Computed values

G0W0@HSE06 with spin-orbit coupling predicts that CaSb4Te4 (space group P-3m1) (start: HSE06) has a G0W0 class margin of 0.32 eV and an E_inv (G0W0, negative for inverted bands) of -0.34 eV.
G0W0@HSE06 with spin-orbit coupling predicts that LiGa3GeBiSb (space group R3m) (start: HSE06) has a G0W0 class margin of 0.10 eV.
G0W0@HSE06 with spin-orbit coupling predicts that BeIn2GeSb4 (space group I-4) (start: HSE06) has a G0W0 class margin of 0.60 eV and an E_inv (G0W0, negative for inverted bands) of 0.60 eV.
G0W0@HSE06 with spin-orbit coupling predicts that LiZnIn3Bi4 (space group R3m) has a G0W0 class margin of 0.01 eV.
G0W0's levels and their symmetry (from r2SCAN, with HSE06's spin-orbit coupling) predicts that ZnSnAs2 (space group R3m) (start: r²SCAN) has a G0W0 class margin of 0.17 eV and an E_inv (G0W0, negative for inverted bands) of -0.17 eV.
G0W0@HSE06 with spin-orbit coupling gives LiTaNb2N4 (space group Pmma) (start: HSE06) a G0W0 class margin of 0.91 eV, an E_inv (G0W0, negative for inverted bands) of -0.94 eV and a lasting inversion energy E_inv at the G_0W_0 level of -0.91 eV.
G0W0@HSE06 with spin-orbit coupling gives NaIn4SnSb3 (space group P-43m) (start: HSE06) a G0W0 class margin of 0.31 eV, an E_inv (G0W0, negative for inverted bands) of -0.31 eV and a lasting inversion energy E_inv at the G_0W_0 level of -0.31 eV.
G0W0@HSE06 with spin-orbit coupling predicts that chalcopyrite CdSnAs2 (space group I-42d) (start: HSE06) has a G0W0 class margin of 0.22 eV and an E_inv (G0W0, negative for inverted bands) of 0.22 eV.